Simulation summary

Cu1 Mo1 O3 (#2) was studied in r2SCAN, where its volume equals 13 Å³ per atom.